First-principles data

## amorphous SiBCN with 8% H (modelled as Si28B24N54C8H10), reaction Si-C + H2 → Si-H + H-C of one molecule with one Si-C bond, at one 1.77 Å bond picked for a low transition state and for a low product, with the attacked Si bonded to 2 N and 1 C, and the leaving C to 1 B and 2 Si at angles of 110° and 117° to the bond
transition-state theory on r2SCAN+rVV10 results
remark: not checked against measurements; the glass is a bond-switching model; other bonds change too; this glass's gap and easiest reactions may be those of defects; the attacked bond doesn't fully break; no tunnelling or back reaction
log10 rate coefficient (s⁻¹, molecule already at the bond, 400 °C): 3.0
base-10 logarithm of the per-bond reaction rate in s⁻¹ under equilibrium with the gas phase (p = 1 bar, T = 400 °C): -0.2
log10 rate coefficient (s⁻¹, molecule already at the bond, 900 °C): 5.8
base-10 logarithm of the per-bond reaction rate in s⁻¹ under equilibrium with the gas phase (p = 1 bar, T = 900 °C): 2.5

## rutile SnO2(110) fluorinated to a coverage of 9.3 F atoms/nm², ligand transfer F* + BCl3 → Cl* + BFCl2, which hands Cl to a top Sn atom (originally bonded to 5 O and 1 F), 1.29 nm² cell
r2SCAN+rVV10 results
remark: its electronic state is in doubt; sensitive to the slab's thickness
transition-state Bader charge of the reacting Sn atom: 2.61 e
transition-state Bader charge of the reacting F atom: -0.82 e
transition-state Bader charge of the reacting B atom: 2.18 e
transition-state Bader charge of the reacting Cl atom: -0.66 e

## the reaction C2H2* → CHC* + H* on Al-terminated Al3Ti(110)
harmonic transition-state theory on rev-vdW-DF2 results
remark: this method missed its lab check on barriers
log₁₀ of the forward rate constant kf (s⁻¹) at 200 °C: 4.1
log₁₀ of the forward rate constant kf (s⁻¹) at 300 °C: 5.8
log₁₀ of the forward rate constant kf (s⁻¹) at 400 °C: 7.0
lg(k_rev/s⁻¹) at 300 °C, site-normalised, unit coverages: 9.6
log10 of the reactive sticking probability at 300 °C: 0.0

## Pt substituting for one Al atom in the top layer of Al/Co-terminated CoAl(110)
BEEF-vdW on rescaled rev-vdW-DF2 geometries results
remark: the same calculation in rev-vdW-DF2 missed its lab check on pure metals; reference state: run without spin, though it may be magnetic
ΔE_seg (this site minus the equivalent site at 4.1 Å depth): -0.84 eV

## isolated neutral H–Si atom pair, lowest electronic state found, relative to the separate atoms
scalar-relativistic MP2 results
remark: not checked against measurements
interatomic potential energy U(r) at r = 0.05 Å: 2939.0 eV
interatomic potential energy U(r) at r = 0.07 Å: 1894.4 eV
interatomic potential energy U(r) at r = 0.1 Å: 1145.0 eV
interatomic potential energy U(r) at r = 0.125 Å: 811.6 eV
interatomic potential energy U(r) at r = 0.15 Å: 599.9 eV
interatomic potential energy U(r) at r = 0.2 Å: 357.9 eV

## beta-Ga2O3 (C2/m), N on O's site next to a vacancy of O, charge -1, at a 4-fold site of O and a 3-fold site of O, C1 symmetry, atom: the defect's N, with 4 Ga as neighbours
r2SCAN meta-GGA results
on-site force constant along the stiffest axis (all other atoms fixed): 32.6 eV/Å²
on-site force constant along the intermediate principal axis (all other atoms fixed): 17.8 eV/Å²
on-site force constant along the softest direction (all other atoms fixed): 16.6 eV/Å²

## N dangling bond bonded to three Ga in the Al2SiO5/GaN(0001) interfacial region, 1.1 Å into the GaN from interface 2, the N face, (000-1), of GaN against Al2SiO5, total charge 0, reaction: N• + H2 → N-H + H
LC-ωPBE results
remark: one path at one site in one model; the released atom ends up bonded, not free; a doubtful saddle; no saddle lies above both ends; not checked against measurements
energy of the transition state relative to the final state: 1.01 eV

## substitutional B on the Se site in freestanding InSe monolayer
dielectric-dependent range-separated hybrid r2SCAN results
remark: such values missed their lab check
donor level (0/+) above Ev: 1.12 eV
donor level (0/+) below Ec: 2.06 eV
(+1/0) charge transition level relative to the vacuum level: -5.83 eV
acceptor level (-/0) above Ev: 1.76 eV
acceptor level (-/0) below Ec: 1.42 eV
(0/-1) charge transition level relative to the vacuum level: -5.18 eV